First-principles data

According to r2SCAN+DMFT at 600 K with a fixed double counting, paramagnetic, V4MnNi10 (space group Immm) (double counting: fixed, bands: r2scan, kelvin: 600) has a long-lived local magnetic moment (DMFT) of 2.20 μB and an instantaneous local moment from dynamical mean-field theory of 2.85 μB.
According to r2SCAN+DMFT at 600 K, paramagnetic, SrTcO3 (space group Pnma, orthorhombic) (double counting: following, bands: r2scan, kelvin: 600) has a long-lived local magnetic moment (DMFT) of 2.51 μB and an instantaneous local moment from dynamical mean-field theory of 2.76 μB.